Crystal; Space group; Functional; Result
Ba₃BiSc₂O₉; P3̄m1; DFT (r2SCAN); "saturation magnetization 0.053 T; spin polarisation at the Fermi level -99 %"
AgGe₂BO₆; C2/c; r2SCAN with spin–orbit coupling; "VB spin splitting 0.00 meV; valence-band spin-splitting strength α_v 0.00 eV Å; SOC-induced conduction-band spin splitting 0.00 meV; spin-splitting coefficient α for conduction electrons 0.00 eV Å"
KMnS₂; C2/c; DFT (r2SCAN); "m_e* at 9° from c 0.58 mₑ; conduction-band effective mass 9° off the bc-plane normal 3.2 mₑ; electron m* (∥ b) 8.9 mₑ"
Li₂B₂O₄(OH)₄; P2₁/c; r2SCAN+rVV10; "1s-projected electron count per H site in the occupied bands 0.4; occupied H 1s band center relative to the valence band maximum -6.84 eV; 2p-projected electron count per B site in the occupied bands 1.0; occupied B 2p band center relative to the valence band maximum -5.85 eV; 2p-projected electron count per O site in the occupied bands 4.7; occupied O 2p band center relative to the valence band maximum -3.60 eV"